First-principles data

| compound | space group | case | method | formation energy [eV] |
|---|---|---|---|---|
| Sc₂PdAu | P4/mmm | V_Pd⁰ center, 32-atom supercell, referenced to the pure elements | r2SCAN meta-GGA | 2.24 |